Formula	Symmetry	Case	Theory	Volume [Å³/atom]
monoclinic Ti₃Nb₂Cr₃N₈	Pm	-	PBEsol	9
rhombohedral TiInO₃	R3c	-	PET-OMat-S (machine-learned potential)	12
orthorhombic ordered Zr₀.₅Ti₀.₅O₂	Cmmm	uniaxial strain ε = +0.75% along [001]	rigid-ion Morse (force field)	12
trigonal TaPb₂CGe₂	P3m1	P = 1 GPa	PET-MAD-S 1.6 (machine-learned potential)	22